Calculated properties

At the DFT (LDA) level, In/Nb co-substituted Pca2₁ HfO2 (In on 3.12% of cation sites, Nb on 3.12% of cation sites) (stress-free, one quasi-random Hf30InNbO64 cell, uniform polarization reversal with the polar and spacer layers swapping roles) (remark: the same calculation in r2SCAN+rVV10 missed its lab check; real films switch at far lower fields) shows an Ec (intrinsic, max. path slope, forward) of 20.0 MV/cm and an intrinsic Ec from the steepest slope of the path (backward) of 20.1 MV/cm.

According to DFT (LDA), Y/Nb co-substituted Pca2₁ HfO2 (Y on 6.25% of cation sites, Nb on 6.25% of cation sites) (stress-free, one quasi-random Hf28Y2Nb2O64 cell, uniform polarization reversal with oxygen crossing the cation planes, through Pbcm) (remark: the same calculation in r2SCAN+rVV10 missed its lab check; real films switch at far lower fields) has an Ec (intrinsic, max. path slope, forward) of 18.3 MV/cm and an intrinsic Ec from the steepest slope of the path (backward) of 18.2 MV/cm.

According to DFT (r2SCAN), ZrO2 (polar orthorhombic Pca2₁) doped with Yb on 6.25% of the cation sublattice and charge-balanced by vacancies on 1.56% of O sites (stress-free, one quasi-random Zr30Yb2O63 cell, uniform polarization reversal through the tetragonal structure) (remark: the same calculation in r2SCAN+rVV10 missed its lab check; real films switch at far lower fields) has an Ec (intrinsic, max. path slope, forward) of 7.6 MV/cm and an intrinsic Ec from the steepest slope of the path (backward) of 6.3 MV/cm.

At the DFT-PBEsol level, polar orthorhombic (Pca21) Hf0.5Zr0.5O2 with La on 3.12% of the cation sites and Ta on 3.12% of the cation sites (stress-free, one quasi-random Hf15Zr15LaTaO64 cell, uniform polarization reversal with oxygen crossing the cation planes, through Pbcm) (remark: the same calculation in r2SCAN+rVV10 missed its lab check; real films switch at far lower fields) shows an Ec (intrinsic, max. path slope, forward) of 16.3 MV/cm and an intrinsic Ec from the steepest slope of the path (backward) of 17.0 MV/cm.

According to DFT (r2SCAN), polar orthorhombic (Pca21) HfO2 with Ce on 6.25% of the cation sites ((111) film at -3% biaxial strain, one quasi-random Hf30Ce2O64 cell, uniform polarization reversal through the tetragonal structure) (remark: the same calculation in r2SCAN+rVV10 missed its lab check; real films switch at far lower fields) has an Ec (intrinsic, max. path slope, forward) of 12.1 MV/cm and an intrinsic Ec from the steepest slope of the path (backward) of 9.0 MV/cm.

At the DFT (r2SCAN) level, Hf0.5Zr0.5O2 (polar orthorhombic Pca2₁) doped with Ni on 6.25% of the cation sublattice and charge-balanced by vacancies on 3.12% of O sites (stress-free, one quasi-random Hf15Zr15Ni2O62 cell, uniform polarization reversal with the polar and spacer layers swapping roles) (remark: the same calculation in r2SCAN+rVV10 missed its lab check; real films switch at far lower fields) shows an Ec (intrinsic, max. path slope, forward) of 10.6 MV/cm and an intrinsic Ec from the steepest slope of the path (backward) of 6.7 MV/cm.

According to DFT (LDA), ZrO2 (polar orthorhombic Pca2₁) doped with Sc on 6.25% of the cation sublattice and charge-balanced by vacancies on 1.56% of O sites ((001) film at +1% biaxial strain, one quasi-random Zr30Sc2O63 cell, uniform polarization reversal through the tetragonal structure) (remark: the same calculation in r2SCAN+rVV10 missed its lab check; real films switch at far lower fields) has an Ec (intrinsic, max. path slope, forward) of 8.5 MV/cm and an intrinsic Ec from the steepest slope of the path (backward) of 8.0 MV/cm.

According to DFT-PBEsol, Lu/Nb co-substituted Pca2₁ HfO2 (Lu on 3.12% of cation sites, Nb on 3.12% of cation sites) (stress-free, one quasi-random Hf30LuNbO64 cell, uniform polarization reversal with oxygen crossing the cation planes, through Pbcm) (remark: the same calculation in r2SCAN+rVV10 missed its lab check; real films switch at far lower fields) has an Ec (intrinsic, max. path slope, forward) of 19.5 MV/cm and an intrinsic Ec from the steepest slope of the path (backward) of 19.9 MV/cm.

According to DFT (LDA), wurtzite AlN with 4.17% Mg and 4.17% Sn on the cation sublattice (stress-free, one quasi-random Al44Mg2Sn2N48 cell, uniform polarization reversal through the layered hexagonal structure) (remark: the same calculation in r2SCAN+rVV10 missed its lab check; real films switch at far lower fields) has an Ec (intrinsic, max. path slope, forward) of 27.1 MV/cm and an intrinsic Ec from the steepest slope of the path (backward) of 27.0 MV/cm.

According to r2SCAN+rVV10, polar orthorhombic (Pca21) ZrO2 with Nb on 3.12% of the cation sites and N on 1.56% of the anion sites (stress-free, one quasi-random Zr31NbO63N cell, uniform polarization reversal through the tetragonal structure) (remark: this method missed its lab check; real films switch at far lower fields) has an Ec (intrinsic, max. path slope, forward) of 10.0 MV/cm and an intrinsic Ec from the steepest slope of the path (backward) of 10.6 MV/cm.

According to DFT-PBEsol, wurtzite AlN with 25% Zn and 25% Ti on the cation sublattice (stress-free, one quasi-random Al24Zn12Ti12N48 cell, uniform polarization reversal through the layered hexagonal structure) (remark: the same calculation in r2SCAN+rVV10 missed its lab check; real films switch at far lower fields) has an Ec (intrinsic, max. path slope, forward) of 13.1 MV/cm and an intrinsic Ec from the steepest slope of the path (backward) of 12.1 MV/cm.

According to DFT-PBEsol, La/W co-substituted Pca2₁ HfO2 (La on 12.5% of cation sites, W on 6.25% of cation sites) (stress-free, one quasi-random Hf26La4W2O64 cell, uniform polarization reversal with the polar and spacer layers swapping roles) (remark: the same calculation in r2SCAN+rVV10 missed its lab check; another path to the same state is lower; real films switch at far lower fields) has an Ec (intrinsic, max. path slope, forward) of 10.9 MV/cm and an intrinsic Ec from the steepest slope of the path (backward) of 7.2 MV/cm.

At the DFT (LDA) level, wurtzite Ga0.75Sc0.25N with In on 16.7% of the cation sites (stress-free, one quasi-random Ga28Sc12In8N48 cell, uniform polarization reversal through the layered hexagonal structure) (remark: the same calculation in r2SCAN+rVV10 missed its lab check; real films switch at far lower fields) shows an Ec (intrinsic, max. path slope, forward) of 21.7 MV/cm and an intrinsic Ec from the steepest slope of the path (backward) of 22.3 MV/cm.

At the DFT-PBEsol level, Sc/Nb co-substituted Pca2₁ Hf0.5Zr0.5O2 (Sc on 12.5% of cation sites, Nb on 12.5% of cation sites) (stress-free, one quasi-random Hf12Zr12Sc4Nb4O64 cell, uniform polarization reversal through the tetragonal structure) (remark: the same calculation in r2SCAN+rVV10 missed its lab check; real films switch at far lower fields) shows an Ec (intrinsic, max. path slope, forward) of 12.3 MV/cm and an intrinsic Ec from the steepest slope of the path (backward) of 13.2 MV/cm.

According to DFT (r2SCAN), wurtzite-type GaN with scandium substituted on 8.33% of the cation sites ((0001) film at -1% biaxial strain, one quasi-random Ga44Sc4N48 cell, uniform polarization reversal through the layered hexagonal structure) (remark: the same calculation in r2SCAN+rVV10 missed its lab check; real films switch at far lower fields) has an Ec (intrinsic, max. path slope, forward) of 43.0 MV/cm and an intrinsic Ec from the steepest slope of the path (backward) of 43.2 MV/cm.

According to DFT (LDA), ZrO2 (polar orthorhombic Pca2₁) doped with Ca on 3.12% of the cation sublattice and charge-balanced by vacancies on 1.56% of O sites ((111) film at -1% biaxial strain, one quasi-random Zr31CaO63 cell, uniform polarization reversal with oxygen crossing the cation planes, through Pbcm) (remark: the same calculation in r2SCAN+rVV10 missed its lab check; real films switch at far lower fields) has an Ec (intrinsic, max. path slope, forward) of 16.0 MV/cm and an intrinsic Ec from the steepest slope of the path (backward) of 15.4 MV/cm.

At the DFT (r2SCAN) level, polar orthorhombic (Pca21) HfO2 with Al on 6.25% of the cation sites, Ti on 3.12% of the cation sites and compensating vacancies on 1.56% of the O sites (stress-free, one quasi-random Hf29Al2TiO63 cell, uniform polarization reversal with oxygen crossing the cation planes, through Pbcm) (remark: the same calculation in r2SCAN+rVV10 missed its lab check; real films switch at far lower fields) shows an Ec (intrinsic, max. path slope, forward) of 18.1 MV/cm and an intrinsic Ec from the steepest slope of the path (backward) of 15.9 MV/cm.

According to DFT (LDA), Lu/Nb co-substituted Pca2₁ ZrO2 (Lu on 6.25% of cation sites, Nb on 6.25% of cation sites) (stress-free, one quasi-random Zr28Lu2Nb2O64 cell, uniform polarization reversal with oxygen crossing the cation planes, through Pbcm) (remark: the same calculation in r2SCAN+rVV10 missed its lab check; real films switch at far lower fields) has an Ec (intrinsic, max. path slope, forward) of 14.5 MV/cm and an intrinsic Ec from the steepest slope of the path (backward) of 14.7 MV/cm.

At the r2SCAN+rVV10 level, wurtzite-type Ga0.75Sc0.25N with lutetium substituted on 2.08% of the cation sites (stress-free, one quasi-random Ga35Sc12LuN48 cell, uniform polarization reversal through the layered hexagonal structure) (remark: this method missed its lab check; real films switch at far lower fields) shows an Ec (intrinsic, max. path slope, forward) of 24.7 MV/cm and an intrinsic Ec from the steepest slope of the path (backward) of 24.3 MV/cm.

At the DFT (LDA) level, polar orthorhombic (Pca21) ZrO2 with Gd on 3.12% of the cation sites and F on 1.56% of the anion sites (stress-free, one quasi-random Zr31GdO63F cell, uniform polarization reversal with the polar and spacer layers swapping roles) (remark: the same calculation in r2SCAN+rVV10 missed its lab check; real films switch at far lower fields) shows an Ec (intrinsic, max. path slope, forward) of 9.9 MV/cm and an intrinsic Ec from the steepest slope of the path (backward) of 8.4 MV/cm.

At the DFT (r2SCAN) level, wurtzite-type GaN with boron substituted on 8.33% of the cation sites ((0001) film at 0% biaxial strain, one quasi-random Ga44B4N48 cell, uniform polarization reversal through the layered hexagonal structure) (remark: the same calculation in r2SCAN+rVV10 missed its lab check; real films switch at far lower fields) shows an Ec (intrinsic, max. path slope, forward) of 37.6 MV/cm and an intrinsic Ec from the steepest slope of the path (backward) of 38.3 MV/cm.

At the r2SCAN+rVV10 level, Hf0.5Zr0.5O2 (polar orthorhombic Pca2₁) doped with Ca on 6.25% of the cation sublattice and charge-balanced by vacancies on 3.12% of O sites (stress-free, one quasi-random Hf15Zr15Ca2O62 cell, uniform polarization reversal with the polar and spacer layers swapping roles) (remark: this method missed its lab check; real films switch at far lower fields) shows an Ec (intrinsic, max. path slope, forward) of 7.7 MV/cm and an intrinsic Ec from the steepest slope of the path (backward) of 3.8 MV/cm.

At the DFT (r2SCAN) level, polar orthorhombic (Pca21) ZrO2 with La on 6.25% of the cation sites and compensating vacancies on 1.56% of the O sites (stress-free, one quasi-random Zr30La2O63 cell, uniform polarization reversal with oxygen crossing the cation planes, through Pbcm) (remark: the same calculation in r2SCAN+rVV10 missed its lab check; real films switch at far lower fields) shows an Ec (intrinsic, max. path slope, forward) of 14.8 MV/cm and an intrinsic Ec from the steepest slope of the path (backward) of 14.4 MV/cm.

At the r2SCAN+rVV10 level, In/Ta co-substituted Pca2₁ HfO2 (In on 12.5% of cation sites, Ta on 12.5% of cation sites) (stress-free, one quasi-random Hf24In4Ta4O64 cell, uniform polarization reversal through the tetragonal structure) (remark: this method missed its lab check; the tetragonal structure is no minimum here, so the path may pass by others; real films switch at far lower fields) shows an Ec (intrinsic, max. path slope, forward) of 15.5 MV/cm and an intrinsic Ec from the steepest slope of the path (backward) of 15.7 MV/cm.